Task: estimate the rev-vdW-DF2 result for ZnSiN₂ (zinc silicon nitride) (P6̄m2, no. 187) (with the lattice vectors of ZnGeN₂).
Answer: density of states within about 0.2 eV of the Fermi energy 0.360 states/eV per atom and mean Fermi velocity ⟨vF⟩ 3.669 10⁵ m/s